Calculated properties

r²SCAN+rVV10 run on KAlAs2 in P42/mnm, no. 136 finished: ρ = 3.40 g/cm3, ΔE vs. competing phases = 23 meV per atom, atomization energy per atom = 3.29 eV per atom
r²SCAN run on PdPS in P213, no. 198 finished: ρ = 5.61 g/cm3, ΔE vs. competing phases = 81 meV per atom, atomization energy per atom = 3.91 eV per atom, DOS at EF = 0.34 per eV per atom; vs experiment: PdPS (Pbcn): density 5.23 g/cm³ (single crystal, from lattice constants, X-ray diffraction)